DFT results

r2SCAN+U gives Ba4O12PuRu3 (R-3m, No. 166) a sizes of spin moments (with spin-orbit coupling, Pu) of 3.24 μB and a net spin moment (with spin-orbit coupling) of 0.16 μB per formula unit. DFT-r2SCAN predicts that V2Co3Ru (Cmmm) has an elastic constant (C44) of 154 GPa, an elastic constant (C55) of 172 GPa and an elastic constant (C66) of 145 GPa. DFT-r2SCAN predicts that Ti2PtAl (F-43m) has a magnetisation of 0.56 T and a spin polarisation at Fermi level of 100 %. DFT-r2SCAN predicts that Sc4Cu3Ga (R-3m) has a permittivity at 633 nm (ε1) of 0.66 and a permittivity at 633 nm (ε2) of 11. DFT-r2SCAN predicts that Be12W (I4/mmm, No. 139) has an electrons outside the atoms per formula unit of 12.09. r2SCAN+rVV10 gives AcNa3Np2Te6 (C2/m, No. 12) an electrons per atom (filled shells, Te 5s) of 1.7, a band centre from the valence band top (filled shells, Te 5s) of -10.64 eV, an electrons per atom (filled shells, Te 5p) of 4.7 and a band centre from the valence band top (filled shells, Te 5p) of -2.26 eV. Measurements on BaSO3 (P21/m) find a formation enthalpy of -2.45 eV/atom (298 K). DFT-r2SCAN gives BaSO3 (P21/m) an energy of formation of -2.4 eV per atom. DFT-r2SCAN predicts that Ca3Ga3Ge2Zn (P-62m, No. 189) has a mean Bader charge (Ca) of 1.34 e, a mean Bader charge (Zn) of -0.46 e, a mean Bader charge (Ga) of -0.30 e and a mean Bader charge (Ge) of -1.34 e.